First-principles data

Compound; Symmetry; System; Functional; Linear-elastic shear modulus [GPa]
CoAl; Pm-3m; in shear on (123) along [11-1], other stresses relaxed; r2SCAN meta-GGA; 125